{"compound": "NaIrS2", "space_group": "P-3m1, no. 164", "system": "(11-20) surface, film 3.6 angstroms in thickness", "method": "SCAN+rVV10", "remark": "doubtful", "work function Φ [eV]": 4.70}
{"compound": "IrGeSe", "system": "thin film exposing the (001) face, slab thickness of about 14 Å, surface indexed in the ordered cell", "method": "GGA-PBEsol", "work function Φ [eV]": 4.75}
{"compound": "NbRuCo", "system": "thin film exposing the (11-20) face, approximately 8 Å thick", "method": "rev-vdW-DF2", "work function Φ [eV]": 4.90}
{"compound": "Sc2ZnAl2", "space_group": "P4/mbm, no. 127", "system": "(100) surface, film 13.1 angstroms in thickness", "method": "HSE12s", "work function Φ [eV]": 3.52}
{"compound": "Y2ScRh3", "system": "thin film exposing the (010) face, approximately 14 Å thick, {110} in cubic notation, with platinum replacing the outermost rhodium", "method": "HISS+SOC", "work function Φ [eV]": 3.47}
{"compound": "Sc6As5Se", "space_group": "C2/m, no. 12", "system": "(010) surface, film 11.5 angstroms in thickness", "method": "DFT-LDA", "work function Φ [eV]": 3.99}
{"compound": "Zr5In", "space_group": "Cmmm", "system": "(100) surface, 8.8 Å film", "method": "r2SCAN+D3(BJ)", "work function Φ [eV]": 3.85}
{"compound": "V2Sn3Se10", "space_group": "C2/m, no. 12", "system": "freestanding sheet, 1-layer-thick film", "method": "rVV10", "work function Φ [eV]": 5.57}
{"compound": "MgIr2In", "space_group": "Fm-3m, no. 225", "system": "(110) surface, film 6.7 angstroms in thickness", "method": "GGA-PBEsol", "work function Φ [eV]": 4.71}
{"compound": "ZrCd", "space_group": "P4/nmm, no. 129", "system": "(110) surface, film 8.7 angstroms in thickness", "method": "HISS", "work function Φ [eV]": 3.64}
{"compound": "Sr2Cu", "space_group": "I4/mmm, no. 139", "system": "(100) surface, film 9.5 angstroms in thickness", "method": "HSE06 hybrid DFT", "work function Φ [eV]": 2.94}
{"compound": "Sc3RuPt2", "space_group": "P-3m1, no. 164", "system": "(10-10) surface, film 3.9 angstroms in thickness", "method": "r2SCAN+SOC", "work function Φ [eV]": 3.65}